mullite-type Al5O6(BO3) by derived from r2SCAN and from diffusion Monte Carlo on cohesion (with LDA's fixed nodes) => cohesive energy per unit volume from diffusion Monte Carlo 0.595 eV/Å³
cristobalite SiO2 in P41212, tetragonal by derived from r2SCAN and from diffusion Monte Carlo on cohesion (with LDA's fixed nodes) => cohesive energy per unit volume from diffusion Monte Carlo 0.453 eV/Å³
ScB3O6 in C2, monoclinic by derived from r2SCAN and from diffusion Monte Carlo on cohesion (with LDA's fixed nodes) => cohesive energy per unit volume from diffusion Monte Carlo 0.594 eV/Å³
MgScO(BO3) in Pmc21, orthorhombic by derived from r2SCAN and from diffusion Monte Carlo on cohesion (with LDA's fixed nodes) => cohesive energy per unit volume from diffusion Monte Carlo 0.630 eV/Å³